Simulation summary

compound & space group & case & method & remark & result \\
\hline
hexagonal Zn$_7$Al & P-6m2 & substitutional Cd impurity at the Zn site (site 3 of 3), substituted fraction x = 1/21 & hybrid DFT (HSE06) & doubtful: it includes the strain energy of another functional's geometry & ΔE$_{sub}$ 0.3 eV \\
tetragonal Ti$_3$NbFe$_2$ & P4/mmm & - & MGGAC & - & density of states within about 0.2 eV of the Fermi energy 0.488 states/eV per atom \\